Computed values

RhCo (R-3m) by PBEsol -> D(E) averaged from about 0.2 eV below to about 0.2 eV above EF 1.518 states/eV per atom, average electron speed at the Fermi level 3.462 10⁵ m/s, electron spin polarization in an energy window around EF -29.12 %, max. atomic spin moment ms 1.856 Bohr magnetons
alpha-diplatinum silicide(100), 7.9 Å slab by PBEsol (remark: doubtful) -> D(E) averaged from about 0.2 eV below to about 0.2 eV above EF 0.538 states/eV per atom
HfSeTe (P3m1) by LDA -> D(E) averaged from about 0.2 eV below to about 0.2 eV above EF 0.227 states/eV per atom
NbWSe4 (C2/m), sheet, 1 layer by r²SCAN+D3(BJ) -> D(E) averaged from about 0.2 eV below to about 0.2 eV above EF 0.478 states/eV per atom
Ti2MoAl(110) (Fm-3m), 6.7 Å slab by PBEsol -> D(E) averaged from about 0.2 eV below to about 0.2 eV above EF 1.115 states/eV per atom
bcc potassium(111), 10.5 Å slab by PBEsol (remark: doubtful) -> D(E) averaged from about 0.2 eV below to about 0.2 eV above EF 0.959 states/eV per atom
zirconium ditelluride (P-3m1) by PBE+D3(BJ) -> D(E) averaged from about 0.2 eV below to about 0.2 eV above EF 0.339 states/eV per atom, average electron speed at the Fermi level 5.354 10⁵ m/s
PbSn(11-20) (R-3m), 5.1 Å slab by PBE -> D(E) averaged from about 0.2 eV below to about 0.2 eV above EF 0.768 states/eV per atom
RbMnTe2(100) (I-4m2), 4.3 Å slab by AM05 -> D(E) averaged from about 0.2 eV below to about 0.2 eV above EF 0.301 states/eV per atom, electron spin polarization in an energy window around EF 95.23 %, max. atomic spin moment ms 4.109 Bohr magnetons
NiCuAl2(110) (P4/mmm), 8.2 Å slab by PBEsol -> D(E) averaged from about 0.2 eV below to about 0.2 eV above EF 0.405 states/eV per atom
Y2Ni2Al (Immm), (100) surface, 8.3 Å film by WC -> D(E) averaged from about 0.2 eV below to about 0.2 eV above EF 0.878 states/eV per atom
MnCo2 (P-3m1), (0001) surface, 11.9 Å film by r2SCAN (remark: doubtful) -> D(E) averaged from about 0.2 eV below to about 0.2 eV above EF 1.498 states/eV per atom
CoAg(11-20) (R-3m), 5.4 Å slab by PBE -> D(E) averaged from about 0.2 eV below to about 0.2 eV above EF 1.249 states/eV per atom, electron spin polarization in an energy window around EF -72.09 %, max. atomic spin moment ms 1.891 Bohr magnetons
MoMn(010) (Cmmm), 12.7 Å slab by PBEsol -> D(E) averaged from about 0.2 eV below to about 0.2 eV above EF 1.127 states/eV per atom, electron spin polarization in an energy window around EF 29.79 %, max. atomic spin moment ms 2.100 Bohr magnetons
LaAgAl3(100) (I4mm), 10.9 Å slab by LDA -> D(E) averaged from about 0.2 eV below to about 0.2 eV above EF 0.528 states/eV per atom
ZrWC2(11-20) (P-6m2), 6.1 Å slab by AM05 (remark: doubtful) -> D(E) averaged from about 0.2 eV below to about 0.2 eV above EF 0.352 states/eV per atom
Heusler MnNi2Sb (Fm-3m), (110) surface, 6.3 Å film by RPBE -> D(E) averaged from about 0.2 eV below to about 0.2 eV above EF 0.810 states/eV per atom, electron spin polarization in an energy window around EF -17.02 %, max. atomic spin moment ms 4.193 Bohr magnetons
PdNiSi2 (Pmn21) by PBEsol -> D(E) averaged from about 0.2 eV below to about 0.2 eV above EF 0.291 states/eV per atom
Hf2RuNi (P4/mmm) by PBE -> D(E) averaged from about 0.2 eV below to about 0.2 eV above EF 0.735 states/eV per atom, Voigt–Reuss–Hill shear modulus 65.47 GPa, polycrystalline Young's modulus (Hill) 174.3 GPa, second-order elastic constant C11 284.2 GPa, second-order elastic constant C12 115.6 GPa, second-order elastic constant C13 127.0 GPa
YAlGe(100) (Cmcm), 8.1 Å slab by r2SCAN -> D(E) averaged from about 0.2 eV below to about 0.2 eV above EF 0.414 states/eV per atom
Mo2Re(001) (Fmmm), 19.9 Å slab by PBE -> D(E) averaged from about 0.2 eV below to about 0.2 eV above EF 1.006 states/eV per atom
MgAu, (110) film, ~9 Å thick, outermost Mg replaced by Y by PBE -> D(E) averaged from about 0.2 eV below to about 0.2 eV above EF 0.558 states/eV per atom
La2Sb(100) (I4/mmm), 4.6 Å slab by PBEsol -> D(E) averaged from about 0.2 eV below to about 0.2 eV above EF 1.774 states/eV per atom
HfZrTiN3(010) (Imm2), 6.7 Å slab by PBEsol -> D(E) averaged from about 0.2 eV below to about 0.2 eV above EF 0.344 states/eV per atom
lanthanum monoselenide, (110) film, ~8 Å thick by r2SCAN -> D(E) averaged from about 0.2 eV below to about 0.2 eV above EF 0.568 states/eV per atom
RuNiSi2 (P4/mmm) by RPBE -> D(E) averaged from about 0.2 eV below to about 0.2 eV above EF 0.346 states/eV per atom, average electron speed at the Fermi level 4.712 10⁵ m/s
PtNi2 (P-3m1), (10-11) surface, 6.4 Å film by PBE -> D(E) averaged from about 0.2 eV below to about 0.2 eV above EF 1.587 states/eV per atom, electron spin polarization in an energy window around EF -65.32 %, max. atomic spin moment ms 0.846 Bohr magnetons
CaGe, (001) film, about 8 Å thick, with Gd for the outermost Ca by LDA (remark: doubtful) -> D(E) averaged from about 0.2 eV below to about 0.2 eV above EF 0.818 states/eV per atom, electron spin polarization in an energy window around EF -46.68 %
orthorhombic platinum silicide(001) (Pnma), 9.0 Å slab by WC -> D(E) averaged from about 0.2 eV below to about 0.2 eV above EF 0.409 states/eV per atom
MgPt2Al(001) (P21), 5.0 Å slab by PBEsol (remark: doubtful) -> D(E) averaged from about 0.2 eV below to about 0.2 eV above EF 0.401 states/eV per atom
TaMoCN (P3m1), (11-20) surface, 7.3 Å film by PBEsol -> D(E) averaged from about 0.2 eV below to about 0.2 eV above EF 0.397 states/eV per atom
ZrNi4As2 (P42/mnm), (001) surface, 7.4 Å film by LDA -> D(E) averaged from about 0.2 eV below to about 0.2 eV above EF 0.804 states/eV per atom